Calculations on Au on Si's site next to Bi on Si's site in diamond cubic Si [Fd-3m] (net spin 0 μB at charge 0 and 1 μB at charge -1) with HSE06 (remark: the spin is unsure; such values missed their lab check) yield an emission width at 0 K (electron capture at charge 0) of 0.09 eV and an emission width at 0 K (hole capture at charge -1) of 0.09 eV.

With PBEsol on HSE06 geometries, we obtain for a complex of a fluorine atom occupying an oxygen lattice site and a germanium atom occupying an aluminum lattice site in corundum (Al2O3) (charge +1, spin 1/2, about C1 symmetry, nucleus: O with 3 Al at 1.86 to 1.96 Å and 1 Ge at 1.91 Å, 1.91 Å from the atom with the most spin) (remark: this charge is never the stable one) an isotropic ¹⁷O hyperfine coupling a of -97.2 MHz, an axial ¹⁷O hyperfine coupling b (A∥ = a + 2b) of -19.2 MHz and a net spin on the atom (in its Voronoi cell) of 0.118 electrons.

Calculations on antipolar orthorhombic Pbca HfO2 with an indium cation fraction of 6.25% and a compensating oxygen-vacancy concentration of 1.56% of O sites (clamped to the polar phase's (111) plane at +2% biaxial strain, in its own lowest orientation, one quasi-random Hf30In2O63 cell) with r²SCAN+rVV10 yield an effective coordination number of In of 6.3, a mean bond length of In of 2.203 Å, an effective coordination number of Hf of 6.7, a mean bond length of Hf of 2.141 Å, an effective coordination number of O of 3.4 and a mean bond length of O of 2.144 Å.

With GGA-PBEsol, we obtain for the band of the O-H stretch of OH bonded to Hf (the lower in wavenumber of 2 such; one mode per cell) at the reacting site after the step Hf-O-H* + SiH(NMe2)3 → Hf-O-SiH(NMe2)2* + HNMe2 (earlier: HfCl4 binds at O-H and loses Cl as HCl, then H2O replaces the grafted group's Cl with OH, releasing HCl (three times)) on OH-terminated α-cristobalite SiO2(101) with 4.9 single Si-OH groups per nm² (1.6 nm² cell) (remark: not checked against measurements; the product may have lower forms) an infrared intensity (per cell, field normal to the surface) of 8.6 km/mol.

With binary-encounter-Bethe (BEB) theory on Hartree-Fock orbitals with an ωB97M-V threshold, we obtain for gaseous Se(CF3)Cl (name: chloro(trifluoromethyl)selenium) (remark: this method missed its lab check) a peak total electron-impact ionization cross section of 10.3 Å².

With LC-ωPBE-D3(BJ)/SMD//B3LYP-D4 with no outer waters and a literature proton hydration energy, we obtain for the aqueous equilibrium [Ni(C3H4N2)2(H2O)4]²⁺ ⇌ [Ni(C3H4N2)2(OH)(H2O)3]⁺ + H⁺ (ligand, in any protonation state: imidazole) (remark: the same calculation in ωB97M-V/SMD missed its lab check; the method's mean absolute error on like measurements is 4.1 log units) a pKa at 25 °C of 14.3.

With rev-vdW-DF2, we obtain for an interstitial nitrogen impurity just beneath the (111) face of copper (the most weakly bound atom of an adsorbed layer of 5.9 N atoms/nm² (3 per cell), with the others left on the surface, most stable site up to 2.15 Å deep) (remark: this atom moved to a lower site on the surface, so it may no longer be the most weakly bound; metastable, as a structure with a displaced host atom lies lower) a largest displacement of a host atom (in the cell, from all its N atoms together) of 0.96 Å and a strain energy of the host lattice (in the cell, from all its N atoms together) of 1.33 eV.

Calculations on [Au(NO3)(OH)]- (solvent: water) (linear, singlet, ligand bound by 1 O; ligand, in any protonation state: nitrate) with B3LYP-D4/C-PCM with no outer waters yield a O-H bond length of the most positive H of 0.970 Å, a zero-point energy of 73.2 kJ/mol and a coordination number of Au of 2.

Calculations on W-substituted rutile GeO2 (P42/mnm) ([W] = 7.5×10²⁰ cm⁻³, 2.08% of Ge sites) (periodic array of neutral dopants, at the undoped r2SCAN lattice, site symmetry mmm) with r²SCAN (remark: the same calculation in HSE06 missed its lab check; another form is close in energy, and other methods may prefer it; dopant states pin the Fermi level, so the carrier count is an estimate) yield a change from spin-orbit coupling in the optical effective mass (undoped host with as many electrons in rigid bands) of 0.0 %.

With transition-state theory on r²SCAN+rVV10 with PBEsol's prefactor, we obtain for a lone In adatom at a step of Nb(110) whose edge runs along a close-packed row (remark: this method missed its lab check on barriers; the slab's magnetism may be an artefact) a rate per path of hopping along the step's foot (25 °C) of 3.1e+07 s⁻¹, a rate per path of hopping along the step's foot (100 °C) of 2.8e+08 s⁻¹, a rate per path of hopping along the step's foot (250 °C) of 3.5e+09 s⁻¹ and a rate per path of hopping along the step's foot (400 °C) of 1.4e+10 s⁻¹.

With PBEsol with a finer k-mesh on r²SCAN+rVV10 geometries, we obtain for a Pca2_1 Hf0.5Zr0.5O2(111) ferroelectric capacitor with Rh(111) electrodes under short-circuit boundary conditions (6 cation planes thick, ordered alloy, fcc Rh strained to fit the film, abrupt single-domain model, polarization counted from cubic fluorite, with 1 O removed for each outermost cation at its top interface, polarized away from the top interface) (remark: the same calculation in HSE06 missed its lab check) an electron barrier (interface that the polarization points away from) of 1.42 eV, an electron barrier (interface that the polarization points toward) of 1.83 eV, a hole barrier (interface that the polarization points away from) of 2.59 eV and a hole barrier (interface that the polarization points toward) of 2.19 eV.

Calculations on the gas-phase dissociative electron attachment e⁻ + LaCl2(OtBu) → LaCl2 + OtBu⁻ with r²SCAN-D4//ωB97X-D3(BJ) (remark: not checked against measurements) yield a thermochemical threshold energy at 0 K of 3.15 eV.

With HSE06, we obtain for an yttrium atom occupying a titanium lattice site in anatase (TiO2) (net spin 2 μB at charge +1 and 1 μB at charge 0) (remark: the same atoms are lower as another defect; the host itself traps this carrier about as well) a transition level above valence band (+1/0) of 0.89 eV and a transition level below conduction band (+1/0) of 2.79 eV.

Calculations on a hafnium atom occupying a gallium lattice site in zincblende GaAs [F-43m] (charge 0, spin 1/2, about D2 symmetry, nucleus: Ga with 4 As at 2.44 to 2.46 Å, 4.07 Å from the atom with the most spin, mean of 4 alike) with HSE06 (remark: the isotropic part lacks core polarization) yield a principal ⁶⁹Ga hyperfine value (smallest in size) of 199 MHz, a principal ⁶⁹Ga hyperfine value (middle in size) of 199 MHz and a principal ⁶⁹Ga hyperfine value (largest in size) of 211 MHz.

Calculations on the aqueous oxidation of the Si-H bond of Si-H on the dimer of a nine-atom cage cut from Si(100) and capped with H (a cluster model of silicon) by peracetic acid with HF (3 further explicit waters, etchant at 1 mol/L, its parts already together, an alternative to the lowest path found, multistep oxidation) with LC-ωPBE-D3(BJ)/SMD//B3LYP-D4 (remark: this method missed its lab check) yield a Gibbs energy barrier at 25 °C (largest rise from the reactants or any minimum reached first) of 152.1 kJ/mol.

With PBEsol on r²SCAN+rVV10 geometries, we obtain for a shorted metal-ferroelectric-metal structure of Pca2_1 Hf0.5Zr0.5O2(001) with Ta-terminated TaN(111) as top and bottom electrodes (8 cation planes thick, ordered alloy, rock-salt TaN strained to fit the film, abrupt single-domain model, polarization counted from cubic fluorite, with 1/2 O removed and 1/2 F added for each outermost cation at its top interface) (remark: not checked against measurements; an electrode reconstructed; such voltages were far off in lab checks, mostly with the wrong sign) a built-in voltage (top electron barrier minus bottom, at zero displacement field) of 0.05 V.